Computed values

Crystal  Symmetry  Case  Method  Remark  Result
decomposition PH3* → PH2* + H* over Si-terminated IrSi(011), indexed with b < a < c  -  -  RPBE//rev-vdW-DF2  the saddle has no imaginary mode on a rigid slab  activation energy from the adsorbed reactant 0.31 eV; apparent activation barrier, referenced to the gas-phase reactant -0.35 eV
gas-phase reaction AlEt3 + H2O → AlEt2(OH) + C2H6  -  -  ωB97M(2)//PBE0-D3(BJ)  not checked against measurements  ΔH_rxn at 298 K -153.3 kJ mol⁻¹
gaseous Al(CH2tBu)Cl2  -  name: dichloro(neopentyl)aluminium  ωB97M-V//ωB97X-D3(BJ)  -  C 2p AO contribution to the ionized MO (vertical ionization) 64 %; Cl 3p AO contribution to the ionized MO (vertical ionization) 19 %; H 1s AO contribution to the ionized MO (vertical ionization) 6 %; Al 3s AO contribution to the ionized MO (vertical ionization) 4 %; rms radius of the hole orbital for vertical ionization 2.1 Å
initially bare AlN(10-10), after adsorbing 6.5 Cl per nm²  -  0.93 nm² cell  r2SCAN+rVV10  a rebuilt layer, which a real surface needn't reach  vacuum-level shift ΔE_vac from the unmodified surface, with the slab-interior potential as reference 1.64 eV
gallium arsenide  -  vacancy–H complex (Va_As–H_i), charge -1, spin 1/2, about C1 symmetry, nucleus: Ga with 1 H at 1.58 Å and 3 As at 2.44 to 2.47 Å, 3.92 Å from the atom with the most spin  PBEsol on HSE06 geometries  this charge is never the stable one; the isotropic part lacks core polarization  ⁶⁹Ga isotropic hyperfine coupling 103 MHz; ⁶⁹Ga anisotropic hyperfine parameter b (A∥ = a + 2b) 6.72 MHz
3C-silicon carbide  -  Fe-for-Si substitution, charge state -1, 5 unpaired electrons, free-carrier scattering neglected, defect concentration 1 × 10²⁰ cm⁻³  PBEsol (partly with r2SCAN force constants) + T-matrix and Boltzmann transport  the same calculation in r2SCAN missed its lab check on dopants that give free carriers; leaves out scattering by the defect's spin or reorientation; may not be converged in the phonon mesh  κ_lat at room temperature with the defects modeled as pure mass disorder 306 W/m·K
the bcc Mo(110) / 3 atomic planes of Ta-terminated rock-salt TaN(111) / fcc Cu(111) junction  -  listed from the bottom up, matched at 10:9:12 surface cells, strained by up to 3.8%, each crystal's close-packed rows turned from the last one's by 0° then 29°  PBEsol + Landauer transport  the same calculation in r2SCAN missed its lab check on sharp joins of pure metals; an idealized interface  area-specific resistance 2.03 fΩ m²; average reflection probability R for electrons incident from the lower Mo side 71.2 %; mean electron reflectance for downward incidence from the upper Cu 68.9 %; conductance per area from the Landauer formula 0.3451 ×10¹⁵ S/m²
gaseous SiCl3(Me-amd)  -  name: trichloro(N,N'-dimethylacetamidinato)silane  r2SCAN-D4//ωB97X-D3(BJ)  not checked against measurements  vertical ionization potential 8.59 eV; adiabatic ionization potential 8.21 eV; adiabatic electron affinity (AEA) 0.44 eV; negative-ion vertical detachment energy 1.76 eV
clean tungsten (110) surface  -  reaction Mo(CO)6 → Mo(CO)5* + CO* at a full inhibitor layer of aniline (bound by aniline → C6H6N* + ½ H2; 2.0 per nm²), 1.48 nm² surface unit cell, gas-phase pressure of 10 Pa  transition-state theory on optB88-vdW//r2SCAN+rVV10  not checked against measurements; an upper limit; other bonds change too; with estimated vibrations  common logarithm of the net per-site reaction rate in s⁻¹ at 150 °C, competition from other reactions ignored 4.2; common logarithm of the net per-site reaction rate in s⁻¹ at 250 °C, competition from other reactions ignored 4.2; common logarithm of the net per-site reaction rate in s⁻¹ at 350 °C, competition from other reactions ignored 4.1
HfZrO4  Pc  F on O's site next to F on O's site, polar orthorhombic phase, Hf and Zr in alternate (001) planes, charge -2, on the O site with 2 Zr at 2.04 to 2.16 Å and 1 Hf at 2.13 Å and the O site with 2 Zr at 2.03 to 2.16 Å and 1 Hf at 2.13 Å  r²SCAN  such values missed their lab check  O 1s binding energy shift relative to defect-free bulk in the initial-state approximation (single atom 2.3 Å from the defect centre) -0.27 eV; O 1s binding energy shift relative to defect-free bulk in the initial-state approximation (single atom 2.4 Å from the defect centre) -0.33 eV; O 1s binding energy shift relative to defect-free bulk in the initial-state approximation (single atom 2.7 Å from the defect centre) -0.35 eV; initial-state O 1s core-level binding-energy shift relative to the perfect crystal (single atom 3.2 Å from the defect center, lower value of the 2 inequivalent sites at that distance) -0.67 eV; O 1s BE shift vs. defect-free bulk in the initial-state approximation (single atom 3.2 Å from the defect centre, higher-valued of 2 environments at this distance) -0.09 eV; O 1s binding energy shift relative to defect-free bulk in the initial-state approximation (single atom 3.3 Å from the defect centre) -0.24 eV
amorphous InZnO_x (In/Zn = 1/3)  -  Zn atom (bonded to 4 O; 2.96 Å from the defect) at interstitial H (charge -1; as H on metal; nearest metals Zn at 1.6 Å, Zn at 1.9 Å, In at 2.9 Å, Zn at 3.0 Å and Zn at 3.0 Å)  r²SCAN  not checked against measurements; a learned potential made the glass; usually not the lowest form at this charge; without the cell's charged background, about 0.2 eV higher per unit of positive charge; with the core hole its sign may differ  initial-state ΔBE(Zn 1s) vs. the Zn mean in the defect-free film 0.07 eV; initial-state contribution to the Zn 1s binding energy shift, referenced to the same atom with no defect present -0.09 eV
dissociation of an adsorbed C6 chain into CCCC* and C2* on the Al/Ni-terminated NiAl(110) surface  -  chain-C6: a chain of bare carbon atoms  harmonic transition-state theory on r2SCAN+rVV10//rev-vdW-DF2  the same calculation in rev-vdW-DF2 missed its lab check on barriers  log10 of the forward rate coefficient in s⁻¹ at 200 °C 0.8; log10 of the forward rate coefficient in s⁻¹ at 300 °C 2.6; log10 of the forward rate coefficient in s⁻¹ at 400 °C 3.9; 300 °C reverse rate constant per site at unit coverages, log10(k/s⁻¹) 3.2
(CH3)2NNH2 adsorbate on the Hf/N-terminated HfN(100) facet  -  -  detailed balance with unit sticking on r2SCAN+rVV10//rev-vdW-DF2  the same calculation in rev-vdW-DF2 missed its lab check on binding energies; the program warned about an electronic state  log10 k_des(200 °C) in s⁻¹ 1.4; log10 k_des(300 °C) in s⁻¹ 4.2; log10 k_des(400 °C) in s⁻¹ 6.2
germanium dangling bond with two Si back-bonds and one Ge back-bond near the SiO2/Si0.5Ge0.5(001) interface, Si0.5Ge0.5 relaxed  -  0.5 Å into the Si0.5Ge0.5 from interface 2, total charge 0, reaction: Ge• + H2 → Ge-H + H  r²SCAN  one path at one site in one model; the released atom ends up bonded, not free; the same calculation in HSE06 missed its lab check  energy at the top of the minimum-energy path relative to the unreacted neutral dangling bond and isolated H2 0.93 eV; final-state energy relative to the isolated neutral dangling bond and gas-phase H2 0.01 eV; E(separated products) − E(separated reactants) 1.35 eV
the gas-phase dissociative electron attachment e⁻ + Hdmap → CH2NMe2 + CH3CHOH⁻  -  parent molecule: 1-dimethylamino-2-propanol  ωB97M-V//ωB97X-D3(BJ)  not checked against measurements  thermochemical threshold at 0 K 3.63 eV
fluorine–iridium neutral-atom pair in isolation  -  lowest state found, E(AB) − E(A) − E(B)  scalar-relativistic LDA  not checked against measurements; lacks spin-orbit coupling, which matters here  pair potential V(r) at r = 0.8 Å 172.3 eV; pair potential V(r) at r = 0.9 Å 100.3 eV; pair potential V(r) at r = 1 Å 57.75 eV; pair potential V(r) at r = 1.1 Å 31.53 eV; pair potential V(r) at r = 1.2 Å 15.34 eV; pair potential V(r) at r = 1.3 Å 5.587 eV
amorphous WO3 with an OH density of 4.1 nm⁻², as a model of native W oxide  -  MoOF4 adsorbed, A = 1.46 nm² per cell  transition-state theory on HSE06-D3(BJ)//r2SCAN+rVV10  not checked against measurements; one patch of a glass that a learned potential made  Arrhenius activation energy Ea,des for desorption of the intact molecule, T = 250 °C 0.87 eV; lg(k_des/s⁻¹), molecular desorption, T = 150 °C 6.7; lg(k_des/s⁻¹), molecular desorption, T = 250 °C 8.7; lg(k_des/s⁻¹), molecular desorption, T = 350 °C 10.0; lg(k_des/s⁻¹), molecular desorption, T = 450 °C 10.9
interfacial Zr at coincident Mo(001)/TiN(001)  -  most compressed Mo site substituted (one solute per 0.79 nm²), 8:9 commensurate cells, misorientation 45°, TiN strains -0.7% and -0.7%  r²SCAN  not checked against measurements; an idealized interface, with no sites tried inside the TiN  solute segregation energy, referenced to a substitutional site in bulk Mo (negative values favour segregation) 0.26 eV
clean GaN (10-10)  -  reaction B(C2H5)3(g) → B(C2H5)2* + C2H5* (dissociative adsorption; B(C2H5)2 goes to the N atom and C2H5 to the Ga atom) at two top atoms that surface each other across a trough (bare Ga and bare N), A = 1.32 nm² per surface cell  r2SCAN+rVV10  -  length of the newly formed B-N bond in the product 1.49 Å; length of the newly formed C-Ga bond in the product 1.99 Å
the reaction Co(PF3)2* → Co(PF3)* + PF3* on Co/Si-terminated CoSi(100)  -  -  r2SCAN+rVV10//rev-vdW-DF2  this method puts whole depositions too far uphill; a bond is so stretched that an adsorbate may be little more than its pieces; the energy of spin polarization is rev-vdW-DF2's; the slab's lower magnetic state isn't used  surface reaction energy ΔE, each adsorbate in its own cell 0.04 eV
gaseous RhCp(CO)2  -  name: dicarbonyl(cyclopentadienyl)rhodium  ωB97X-D3(BJ)  -  zero-point energy EZP 2.771 eV
dried a-SiO2 slab with a free OH coverage of 1.4 nm⁻² and strained Si exposed at the surface  -  C atom (bonded to H, 2 C and Hf; one of 5 alike) of intact adsorbed HfCp(NMe2)3, surface coverage 0.69 nm⁻²  PBEsol ΔSCF on r2SCAN+rVV10 geometries  not checked against measurements; one small patch, and a learned potential made the glass; the surface is metastable, as it has a lower form; partly dissociated, with a bond stretched by over 18%  C 1s core-level shift with respect to C bound to H, 2 C and Hf in gas-phase CpHf(NMe2)3 1.01 eV
Si(100)-p(2×2) + 3.4 HF/nm², adsorbed on the bare buckled-dimer surface  -  surface area of 1.18 nm² per cell  RPBE//r2SCAN+rVV10  r2SCAN+rVV10 missed its lab check on level shifts  vacuum-level shift ΔE_vac from the unmodified surface, with the slab-interior potential as reference 0.41 eV
La2NiGa10  I4/mmm  r2SCAN-optimized geometry  HSE06 + Boltzmann transport with a constant mean free path  the same calculation in r2SCAN missed its lab check; a component's sign depends on the scattering that is assumed; so anisotropic that a polycrystal's value can lie far from the mean  ordinary RH at 295 K (H ∥ a, low-field limit, negative if electron-like) 13.5 ×10⁻¹⁰ m³/C; ordinary part of the weak-field Hall coefficient at 295 K for H//c (RH < 0 if electron-like) 1.03 ×10⁻¹⁰ m³/C; direction-averaged ordinary low-field Hall coefficient RH at 295 K (negative for electrons) 9.34 ×10⁻¹⁰ m³/C